DFT results

Compound & Space group & Theory & Result \\
\hline
CaAuSi2 & P21/m & r²SCAN & shortest Si–Si distance 2.33 Å; shortest Au–Si distance 2.43 Å; shortest Ca–Si distance 3.09 Å \\
Ba$_{5}$Ga$_{2}$Al$_{3}$Sn & P$\bar{6}$m2 & r²SCAN & shortest Ga–Al distance 2.68 Å; shortest Ba–Ga distance 3.46 Å; shortest Ba–Sn distance 3.46 Å \\
La2Cu3Ga4Ge & P-4m2 & r²SCAN & shortest Cu–Ga distance 2.42 Å; shortest Ga–Ge distance 2.57 Å; shortest La–Ga distance 3.23 Å \\
CsKAgBr3 & P21/m & r2SCAN+rVV10 & shortest Ag–Br distance 2.66 Å; shortest K–Br distance 3.19 Å; shortest Cs–Br distance 3.52 Å \\
NaBa2AgH6 & Fm-3m & r²SCAN & shortest Ag–H distance 2.01 Å; shortest Na–H distance 2.18 Å; shortest Ba–H distance 2.96 Å \\
Ba$_{5}$P$_{2}$ & C2/c & r2SCAN+rVV10 & shortest Ba–P distance 3.22 Å \\
AuGeTe & P1 & r2SCAN+rVV10 & shortest Au–Ge distance 2.46 Å; shortest Ge–Ge distance 2.48 Å; shortest Ge–Te distance 2.65 Å; shortest Au–Te distance 2.67 Å \\
CsZnGaAs$_{2}$ & C2/m & r2SCAN+rVV10 & shortest Zn–As distance 2.47 Å; shortest Ga–As distance 2.48 Å; shortest Cs–As distance 3.61 Å \\
Hf$_{2}$ZrTaN$_{4}$ & P2/m & r²SCAN & shortest Hf–N distance 2.22 Å; shortest Ta–N distance 2.26 Å; shortest Zr–N distance 2.28 Å \\
MgIrPtZn & F$\bar{4}$3m & r²SCAN & shortest Ir–Zn distance 2.65 Å; shortest Mg–Ir distance 2.65 Å; shortest Mg–Pt distance 2.65 Å \\
Ca$_{2}$NiGa$_{3}$ & P6$_{3}$/mmc & r²SCAN & shortest Ni–Ga distance 2.60 Å; shortest Ca–Ga distance 3.06 Å \\
ZrSnSe$_{3}$ & Pnma & r2SCAN+rVV10 & shortest Zr–Se distance 2.67 Å; shortest Sn–Se distance 2.72 Å \\
Er$_{2}$Ni$_{2}$In & P4/mbm & r²SCAN & shortest Ni–Ni distance 2.46 Å; shortest Er–Ni distance 2.78 Å; shortest Ni–In distance 2.92 Å \\
Cs2Na2ThO4 & C2/m & r²SCAN & shortest Th–O distance 2.29 Å; shortest Na–O distance 2.31 Å; shortest Cs–O distance 2.92 Å \\
Pb$_{4}$As$_{2}$S$_{6}$ICl & Pmn2$_{1}$ & r2SCAN+rVV10 & shortest As–S distance 2.24 Å; shortest Pb–S distance 2.77 Å; shortest Pb–Cl distance 2.81 Å; shortest Pb–I distance 3.14 Å \\
LiCe$_{3}$Pu$_{3}$S$_{8}$ & R$\bar{3}$m & r²SCAN & shortest Li–S distance 2.77 Å; shortest Pu–S distance 2.81 Å; shortest Ce–S distance 2.86 Å \\